[r²SCAN] Mg3Nb6O11 (space group P-3m1), Rh substituting for Mg (4-fold site), 1 in 6: a = 6.068 Å, length of lattice vector c = 7.510 Å, average nearest-neighbor distance at the 4-coordinate dopant site = 2.112 Å, change in cell volume per atom = 1.220 %
[r²SCAN] rock-salt ZrN (space group Fm-3m), Se substituting for N, 1 in 27: a = 4.624 Å, average nearest-neighbor distance at the 6-coordinate dopant site = 2.549 Å, change in cell volume per atom = 2.484 %